Computed values

Task: estimate the r2SCAN+rVV10 with HSE06 band edges result for a Te vacancy in bismuth telluride iodide (BiTeI) [P21/m] (in equilibrium with the host's decomposition products) (remark: further charges may be stable).
Answer: charge-state +2 formation energy (EF at the VB maximum) 0.19 eV, charge-state +1 formation energy (EF at the VB maximum) 0.77 eV, charge-state 0 formation energy (EF at the VB maximum) 1.16 eV, charge-state -1 formation energy (EF at the VB maximum) 2.56 eV and charge-state -2 formation energy (EF at the VB maximum) 3.65 eV